Simulation summary

crystal & case & theory & remark & dissociation energy at 0 K [eV] \\
\hline
the gas-phase dissociation BF(OH)2⁺ → BF(OH)⁺ + OH & - & ωB97M-V//ωB97X-D3(BJ) & not checked against measurements & 1.71 \\
the gas-phase dissociation SnCl2⁻ → SnCl + Cl⁻ & - & ωB97M-V//ωB97X-D3(BJ) & not checked against measurements & 1.92 \\
gas-phase dissociation SiMe2I⁺ → SiMe2 + I⁺ & - & ωB97M-V//ωB97X-D3(BJ) & not checked against measurements & 5.96 \\
the gas-phase dissociation Co(OMe)2⁺ → Co(OMe) + OCH3⁺ (rearranged) & - & ωB97M-V//ωB97X-D3(BJ) & not checked against measurements; a ground state's spin is unsure; spin-contaminated & 2.27 \\
the gas-phase dissociation HfCl3(OMe)⁺ → HfCl3⁺ + OCH3 & - & ωB97M-V//ωB97X-D3(BJ) & not checked against measurements & 2.50 \\
fragmentation of gaseous TeH(NCO)⁺ to Te(NCO)⁺ and a neutral H atom & - & ωB97M-V//ωB97X-D3(BJ) & not checked against measurements & 2.55 \\
the gas-phase dissociation SnOCl⁺ (rearranged) → SnCl + O⁺ & - & ωB97M-V//ωB97X-D3(BJ) & not checked against measurements & 8.50 \\
fragmentation of gaseous MoSCl⁺ to MoCl⁺ and a neutral S atom & - & ωB97M-V//ωB97X-D3(BJ) & not checked against measurements; unsure, as CCSD(T) disagrees & 3.98 \\
the gas-phase dissociation ZrCl(OMe)3⁻ → Zr(OMe)3 + Cl⁻ & - & ωB97M-V//ωB97X-D3(BJ) & not checked against measurements; the ion is at best metastable; a dipole-bound anion wouldn't show in this basis & 1.59 \\
gas-phase dissociation ScCl3(OMe2)⁺ → ScCl2(OMe2)⁺ + Cl & - & ωB97M-V//ωB97X-D3(BJ) & not checked against measurements & 1.27 \\
fragmentation of gaseous SbF$_{3}$⁺ to SbF$_{2}$⁺ and a neutral F atom & - & ωB97M-V//ωB97X-D3(BJ) & not checked against measurements & 1.58 \\
the gas-phase dissociation SbH2(SiMe3)⁺ → SbH(SiMe3) + H⁺ & - & ωB97M-V//ωB97X-D3(BJ) & not checked against measurements & 8.41 \\
reaction CF$_{2}$ClBr⁺(g) → CF$_{2}$Br(g) + Cl⁺(g) & - & ωB97M-V//ωB97X-D3(BJ) & not checked against measurements & 5.50 \\
gas-phase dissociation Mg(OH)(OEt)⁺ → Mg(OH)⁺ + OEt & - & ωB97M-V//ωB97X-D3(BJ) & not checked against measurements; a structure keeps a stray imaginary mode & 2.37 \\
the gas-phase dissociation InH2(SMe)⁻ → InH2 + SMe⁻ & - & ωB97M-V//ωB97X-D3(BJ) & not checked against measurements & 2.03 \\
gas-phase dissociation SbMe2(NHMe)⁻ → SbMe2 + NHMe⁻ & - & ωB97M-V//ωB97X-D3(BJ) & not checked against measurements; the ion is at best metastable & 1.37 \\
gas-phase reaction TaCl$_{4}$(NSi$_{2}$H$_{6}$)⁻ → TaCl$_{3}$(NSi$_{2}$H$_{6}$) + Cl⁻ & - & ωB97M-V//ωB97X-D3(BJ) & not checked against measurements & 2.69 \\
dissociation of RuF3(OH)⁻ into RuF2(OH) and F⁻ in the gas phase & - & ωB97M-V//ωB97X-D3(BJ) & not checked against measurements & 4.11 \\
gas-phase fragmentation [C$_{2}$F$_{5}$COF]⁺ → [CF$_{2}$CFO]⁺ + CF$_{3}$ & parent molecule: pentafluoropropionyl fluoride & ωB97M-V//ωB97X-D3(BJ) & not checked against measurements & 1.11 \\
gas-phase dissociation GeMe(SiH3)⁺ → Ge(SiH3)⁺ + CH3 & - & ωB97M-V//ωB97X-D3(BJ) & not checked against measurements & 2.42 \\
fragmentation of gaseous AlH(SiH$_{3}$)⁺ to Al(SiH$_{3}$)⁺ and a neutral H atom & - & ωB97M-V//ωB97X-D3(BJ) & not checked against measurements & 2.90 \\
the gas-phase dissociation SeO(OH)⁺ → Se(OH) + O⁺ & - & ωB97M-V//ωB97X-D3(BJ) & not checked against measurements & 8.78 \\
gas-phase dissociation C2HF3⁻ → CF2=CH⁻ + F & parent molecule: trifluoroethylene & ωB97M-V//ωB97X-D3(BJ) & not checked against measurements; the ion is at best metastable & 2.63 \\
gas-phase dissociation SnCl3(dmae)⁺ (rearranged) → SnCl2(dmae)⁺ + Cl & dmae: 2-dimethylaminoethoxo & ωB97M-V//ωB97X-D3(BJ) & not checked against measurements & 1.84 \\
the gas-phase dissociation AlHPh⁻ → AlH⁻ + Ph & - & ωB97M-V//ωB97X-D3(BJ) & not checked against measurements & 3.50 \\
gas-phase dissociation SiMe(OEt)2⁺ → Si(OEt)2 + CH3⁺ & - & ωB97M-V//ωB97X-D3(BJ) & not checked against measurements & 5.69 \\
gas-phase dissociation Nb(NtBu)(NEt2)3⁻ → Nb(NEt2)3 + NtBu⁻ & - & ωB97M-V//ωB97X-D3(BJ) & not checked against measurements & 5.40 \\
gas-phase reaction GeH$_{3}$Cl⁻ → GeH$_{2}$Cl + H⁻ & - & ωB97M-V//ωB97X-D3(BJ) & not checked against measurements & 2.88 \\
gas-phase dissociation Si(OMe)3(StBu)⁻ (in loosely held pieces) → Si(OMe)2(StBu) + OCH3⁻ & - & ωB97M-V//ωB97X-D3(BJ) & not checked against measurements & 4.08 \\
gas-phase dissociation CH2FCH=CH2⁻ (in loosely held pieces) → allyl + F⁻ & parent molecule: 3-fluoropropene, allyl: allyl radical & ωB97M-V//ωB97X-D3(BJ) & not checked against measurements; the ion is at best metastable & 0.59 \\
gas-phase dissociation TeMeCl⁺ → TeCl⁺ + CH3 & - & ωB97M-V//ωB97X-D3(BJ) & not checked against measurements & 2.78 \\
the gas-phase dissociation RuMeF3⁻ → RuMeF2 + F⁻ & - & ωB97M-V//ωB97X-D3(BJ) & not checked against measurements & 3.08 \\